Within SCAN, YScCu2Ge2 (space group P3m1) is found to have an average DOS within approximately ±0.2 eV of the Fermi level of 0.185 states/eV per atom. MoZrC2 (space group R3m) was studied in PBEsol, where its average DOS within approximately ±0.2 eV of the Fermi level equals 0.090 states/eV per atom. Zr2InN (space group P63/mmc) (-0.75% biaxial strain in the (0001) plane) was studied in r2SCAN+SOC, where its average DOS within approximately ±0.2 eV of the Fermi level equals 0.392 states/eV per atom, its energy difference ΔE with respect to the unstrained lattice equals 1.566 meV/atom and its average of the two in-plane principal stresses (tension taken as positive) equals -1.936 GPa. LaNi2Mg (space group R-3m) was studied in optB88-vdW, where its average DOS within approximately ±0.2 eV of the Fermi level equals 0.614 states/eV per atom and its Fermi-surface average of v_F equals 3.656 10⁵ m/s. Within HSE06, AgSbS (space group Pmn21) is found to have an average DOS within approximately ±0.2 eV of the Fermi level of 0.266 states/eV per atom, a G_H of 12.26 GPa, an E_Hill of 34.14 GPa, a polycrystalline Poisson's ratio ν (Hill average) of 0.393, a longitudinal sound speed in the polycrystalline material of 3.337 km/s and a transverse acoustic velocity v_T in polycrystalline form of 1.403 km/s. Within HSE06, Ni6BSn2 (space group Fm-3m) is found to have an average DOS within approximately ±0.2 eV of the Fermi level of 0.386 states/eV per atom. Within vdW-DF-cx, BaAuInGa2 (space group Imm2) (on the lattice of BaZnInGa2) is found to have an average DOS within approximately ±0.2 eV of the Fermi level of 0.392 states/eV per atom. CaPtLi2 (space group P4/mmm) (on the lattice of CaPtAu2) was studied in r2SCAN+SOC, where its average DOS within approximately ±0.2 eV of the Fermi level equals 0.333 states/eV per atom.